At the LAK + Boltzmann transport with a constant mean free path level, hexagonal Li2SiZn (P63/mmc) (r2SCAN structure) (remark: the same calculation in r2SCAN missed its lab check; so anisotropic that a polycrystal's value can lie far from the mean) shows an initial slope dρ_H/dB of the ordinary Hall resistivity for B ∥ a at 295 K (negative if electron-like) of -24.7 ×10⁻¹⁰ m³/C, a normal Hall coefficient at 295 K in a weak magnetic field parallel to c (negative for n-type conduction) of 29.2 ×10⁻¹⁰ m³/C and an ordinary ⟨R_H⟩ (295 K, B → 0, orientation average) of -6.71 ×10⁻¹⁰ m³/C. At the r²SCAN + Boltzmann transport with a constant mean free path level, NaCl-type AsSn (r2SCAN structure) (remark: this method missed its lab check) shows an ordinary R_H (295 K, B → 0) of -2.58 ×10⁻¹⁰ m³/C. At the r²SCAN+SOC + Boltzmann transport with a constant relaxation time level, tetragonal Ag2Ge2Sr (I4/mmm) (r2SCAN structure) (remark: the same calculation in r2SCAN missed its lab check on Hall coefficients for a constant mean free path; a component's sign depends on the scattering that is assumed) shows an initial slope dρ_H/dB of the ordinary Hall resistivity for B ∥ a at 295 K (negative if electron-like) of -0.813 ×10⁻¹⁰ m³/C, a normal Hall coefficient at 295 K in a weak magnetic field parallel to c (negative for n-type conduction) of -0.779 ×10⁻¹⁰ m³/C and an ordinary ⟨R_H⟩ (295 K, B → 0, orientation average) of -0.802 ×10⁻¹⁰ m³/C. At the LAK + Boltzmann transport with a constant mean free path level, hexagonal B2Ir3Lu (P6/mmm) (r2SCAN structure) (remark: the same calculation in r2SCAN missed its lab check; the mean Hall coefficient's sign depends on the scattering that is assumed; so anisotropic that a polycrystal's value can lie far from the mean) shows an initial slope dρ_H/dB of the ordinary Hall resistivity for B ∥ a at 295 K (negative if electron-like) of 2.16 ×10⁻¹⁰ m³/C, a normal Hall coefficient at 295 K in a weak magnetic field parallel to c (negative for n-type conduction) of -4.27 ×10⁻¹⁰ m³/C and an ordinary ⟨R_H⟩ (295 K, B → 0, orientation average) of 0.019 ×10⁻¹⁰ m³/C. According to HSE06 + Boltzmann transport with a constant relaxation time, pyrite-type RhSe2 (r2SCAN structure) (remark: the same calculation in r2SCAN missed its lab check on Hall coefficients for a constant mean free path) has an ordinary R_H (295 K, B → 0) of -2.73 ×10⁻¹⁰ m³/C. According to r²SCAN + Boltzmann transport with a constant relaxation time, hexagonal PRuSc (P-62m) (r2SCAN structure) (remark: this method missed its lab check on Hall coefficients for a constant mean free path; so anisotropic that a polycrystal's value can lie far from the mean) has an initial slope dρ_H/dB of the ordinary Hall resistivity for B ∥ a at 295 K (negative if electron-like) of 0.017 ×10⁻¹⁰ m³/C, a normal Hall coefficient at 295 K in a weak magnetic field parallel to c (negative for n-type conduction) of 40.5 ×10⁻¹⁰ m³/C and an ordinary ⟨R_H⟩ (295 K, B → 0, orientation average) of 13.5 ×10⁻¹⁰ m³/C. According to r²SCAN + Boltzmann transport with a constant mean free path, tetragonal Hg2Mg (I4/mmm) (r2SCAN structure) (remark: this method missed its lab check; a component's sign depends on the scattering that is assumed; the bands' parts of the mean Hall coefficient nearly cancel, so unequal scattering could change even its sign) has an initial slope dρ_H/dB of the ordinary Hall resistivity for B ∥ a at 295 K (negative if electron-like) of 0.925 ×10⁻¹⁰ m³/C, a normal Hall coefficient at 295 K in a weak magnetic field parallel to c (negative for n-type conduction) of -2.10 ×10⁻¹⁰ m³/C and an ordinary ⟨R_H⟩ (295 K, B → 0, orientation average) of -0.082 ×10⁻¹⁰ m³/C. According to r²SCAN + Boltzmann transport with electron-phonon scattering, cubic LuRu (Pm-3m) (remark: this method missed its lab check on Hall coefficients for a constant mean free path) has an ordinary R_H (295 K, B → 0) of 0.972 ×10⁻¹⁰ m³/C and a 295 K carrier Hall mobility (phonon scattering only) of 14 cm²/Vs. At the LAK + Boltzmann transport with a constant mean free path level, tetragonal Cu2Ge2Y (I4/mmm) (r2SCAN structure) (remark: the same calculation in r2SCAN missed its lab check) shows an initial slope dρ_H/dB of the ordinary Hall resistivity for B ∥ a at 295 K (negative if electron-like) of 4.23 ×10⁻¹⁰ m³/C, a normal Hall coefficient at 295 K in a weak magnetic field parallel to c (negative for n-type conduction) of 1.35 ×10⁻¹⁰ m³/C and an ordinary ⟨R_H⟩ (295 K, B → 0, orientation average) of 3.27 ×10⁻¹⁰ m³/C. At the HSE06 + Boltzmann transport with a constant mean free path level, tetragonal Sn3Sr5 (I4/mcm) (r2SCAN structure) (remark: the same calculation in r2SCAN missed its lab check; the structure isn't fully relaxed; its Fermi surface is small, so slight doping could change this greatly; a component's sign depends on the scattering that is assumed) shows an initial slope dρ_H/dB of the ordinary Hall resistivity for B ∥ a at 295 K (negative if electron-like) of -207 ×10⁻¹⁰ m³/C, a normal Hall coefficient at 295 K in a weak magnetic field parallel to c (negative for n-type conduction) of -352 ×10⁻¹⁰ m³/C and an ordinary ⟨R_H⟩ (295 K, B → 0, orientation average) of -255 ×10⁻¹⁰ m³/C. At the HSE06 + Boltzmann transport with a constant relaxation time level, orthorhombic LuPd2Si (Pnma) (r2SCAN structure, axes c < b < a) (remark: the same calculation in r2SCAN missed its lab check on Hall coefficients for a constant mean free path; so anisotropic that a polycrystal's value can lie far from the mean) shows an initial slope dρ_H/dB of the ordinary Hall resistivity for B ∥ a at 295 K (negative if electron-like) of -10.5 ×10⁻¹⁰ m³/C, a normal Hall coefficient at 295 K (low field along b, negative for n-type conduction) of -5.71 ×10⁻¹⁰ m³/C, a normal Hall coefficient at 295 K in a weak magnetic field parallel to c (negative for n-type conduction) of -5.66 ×10⁻¹⁰ m³/C and an ordinary ⟨R_H⟩ (295 K, B → 0, orientation average) of -7.30 ×10⁻¹⁰ m³/C. According to HSE06 + Boltzmann transport with a constant mean free path, orthorhombic P2Zr (Pnma) (r2SCAN structure, axes b < a < c) (remark: the same calculation in r2SCAN missed its lab check; the mean Hall coefficient's sign depends on the scattering that is assumed; so anisotropic that a polycrystal's value can lie far from the mean) has an initial slope dρ_H/dB of the ordinary Hall resistivity for B ∥ a at 295 K (negative if electron-like) of 31.4 ×10⁻¹⁰ m³/C, a normal Hall coefficient at 295 K (low field along b, negative for n-type conduction) of -38.0 ×10⁻¹⁰ m³/C, a normal Hall coefficient at 295 K in a weak magnetic field parallel to c (negative for n-type conduction) of 3.61 ×10⁻¹⁰ m³/C and an ordinary ⟨R_H⟩ (295 K, B → 0, orientation average) of -0.981 ×10⁻¹⁰ m³/C. According to r²SCAN+SOC + Boltzmann transport with a constant relaxation time, orthorhombic AlLu2Ni2 (Immm) (r2SCAN structure, axes a < b < c) (remark: the same calculation in r2SCAN missed its lab check on Hall coefficients for a constant mean free path; so anisotropic that a polycrystal's value can lie far from the mean) has an initial slope dρ_H/dB of the ordinary Hall resistivity for B ∥ a at 295 K (negative if electron-like) of -3.25 ×10⁻¹⁰ m³/C, a normal Hall coefficient at 295 K (low field along b, negative for n-type conduction) of 2.71 ×10⁻¹⁰ m³/C, a normal Hall coefficient at 295 K in a weak magnetic field parallel to c (negative for n-type conduction) of 2.30 ×10⁻¹⁰ m³/C and an ordinary ⟨R_H⟩ (295 K, B → 0, orientation average) of 0.589 ×10⁻¹⁰ m³/C. At the r²SCAN+SOC + Boltzmann transport with a constant relaxation time level, tetragonal Ni4P4Ta5 (I4/m) (r2SCAN structure) (remark: the same calculation in r2SCAN missed its lab check on Hall coefficients for a constant mean free path) shows an initial slope dρ_H/dB of the ordinary Hall resistivity for B ∥ a at 295 K (negative if electron-like) of 1.85 ×10⁻¹⁰ m³/C, a normal Hall coefficient at 295 K in a weak magnetic field parallel to c (negative for n-type conduction) of -1.20 ×10⁻¹⁰ m³/C and an ordinary ⟨R_H⟩ (295 K, B → 0, orientation average) of 0.831 ×10⁻¹⁰ m³/C. At the r²SCAN+SOC + Boltzmann transport with a constant mean free path level, rock-salt ScSb (Fm-3m) (r2SCAN structure) (remark: the same calculation in r2SCAN missed its lab check; without dispersion, so weakly bound layers or chains may lie too far apart; the mean Hall coefficient's sign depends on the scattering that is assumed) shows an ordinary R_H (295 K, B → 0) of -6.83 ×10⁻¹⁰ m³/C. According to r²SCAN + Boltzmann transport with a constant mean free path, monoclinic Bi8I3Pt5 (C2/m) (r2SCAN structure, axes b < c < a) (remark: this method missed its lab check; without dispersion, so weakly bound layers or chains may lie too far apart; so anisotropic that a polycrystal's value can lie far from the mean) has an ordinary ⟨R_H⟩ (295 K, B → 0, orientation average) of 21.4 ×10⁻¹⁰ m³/C. At the PBEsol + Boltzmann transport with a constant relaxation time level, TiAl3-type Ga3Ta (r2SCAN structure) (remark: the same calculation in r2SCAN missed its lab check on Hall coefficients for a constant mean free path; the mean Hall coefficient's sign depends on the scattering that is assumed) shows an initial slope dρ_H/dB of the ordinary Hall resistivity for B ∥ a at 295 K (negative if electron-like) of -22.1 ×10⁻¹⁰ m³/C, a normal Hall coefficient at 295 K in a weak magnetic field parallel to c (negative for n-type conduction) of 14.3 ×10⁻¹⁰ m³/C and an ordinary ⟨R_H⟩ (295 K, B → 0, orientation average) of -9.95 ×10⁻¹⁰ m³/C. At the LAK + Boltzmann transport with a constant mean free path level, CsHgBr3 (Pm-3m) (r2SCAN structure) (remark: the same calculation in r2SCAN missed its lab check; without dispersion, so weakly bound layers or chains may lie too far apart; its Fermi surface is small, so slight doping could change this greatly; the mean Hall coefficient's sign depends on the scattering that is assumed) shows an ordinary R_H (295 K, B → 0) of 113 ×10⁻¹⁰ m³/C. According to LAK + Boltzmann transport with a constant relaxation time, HfAs2 (Pnma) (r2SCAN structure, axes b < a < c) (remark: the same calculation in r2SCAN missed its lab check on Hall coefficients for a constant mean free path; a component's sign depends on the scattering that is assumed; so anisotropic that a polycrystal's value can lie far from the mean) has an initial slope dρ_H/dB of the ordinary Hall resistivity for B ∥ a at 295 K (negative if electron-like) of 77.9 ×10⁻¹⁰ m³/C, a normal Hall coefficient at 295 K (low field along b, negative for n-type conduction) of -3.26 ×10⁻¹⁰ m³/C, a normal Hall coefficient at 295 K in a weak magnetic field parallel to c (negative for n-type conduction) of 37.3 ×10⁻¹⁰ m³/C and an ordinary ⟨R_H⟩ (295 K, B → 0, orientation average) of 37.3 ×10⁻¹⁰ m³/C. According to r²SCAN + Boltzmann transport with a constant mean free path, SrPdSi (P213) (r2SCAN structure) (remark: this method missed its lab check) has an ordinary R_H (295 K, B → 0) of 11.5 ×10⁻¹⁰ m³/C. At the LAK + Boltzmann transport with a constant relaxation time level, orthorhombic In4PbSr3 (Cmcm) (r2SCAN structure, axes a < b < c) (remark: the same calculation in r2SCAN missed its lab check on Hall coefficients for a constant mean free path; the mean Hall coefficient's sign depends on the scattering that is assumed; so anisotropic that a polycrystal's value can lie far from the mean) shows an initial slope dρ_H/dB of the ordinary Hall resistivity for B ∥ a at 295 K (negative if electron-like) of -18.8 ×10⁻¹⁰ m³/C, a normal Hall coefficient at 295 K (low field along b, negative for n-type conduction) of 19.7 ×10⁻¹⁰ m³/C, a normal Hall coefficient at 295 K in a weak magnetic field parallel to c (negative for n-type conduction) of 72.9 ×10⁻¹⁰ m³/C and an ordinary ⟨R_H⟩ (295 K, B → 0, orientation average) of 24.6 ×10⁻¹⁰ m³/C. According to r²SCAN + Boltzmann transport with electron-phonon scattering, cubic In2LiPd (Fm-3m) (remark: this method missed its lab check on Hall coefficients for a constant mean free path) has an ordinary R_H (295 K, B → 0) of 1.23 ×10⁻¹⁰ m³/C and a 295 K carrier Hall mobility (phonon scattering only) of 13 cm²/Vs. At the PBEsol + Boltzmann transport with a constant mean free path level, LuGa3 (Pm-3m) (r2SCAN structure) (remark: the same calculation in r2SCAN missed its lab check) shows an ordinary R_H (295 K, B → 0) of 0.189 ×10⁻¹⁰ m³/C. At the r²SCAN+SOC + Boltzmann transport with a constant relaxation time level, hexagonal AsPd2 (P-62m) (r2SCAN structure) (remark: the same calculation in r2SCAN missed its lab check on Hall coefficients for a constant mean free path) shows an initial slope dρ_H/dB of the ordinary Hall resistivity for B ∥ a at 295 K (negative if electron-like) of 0.672 ×10⁻¹⁰ m³/C, a normal Hall coefficient at 295 K in a weak magnetic field parallel to c (negative for n-type conduction) of 0.788 ×10⁻¹⁰ m³/C and an ordinary ⟨R_H⟩ (295 K, B → 0, orientation average) of 0.711 ×10⁻¹⁰ m³/C.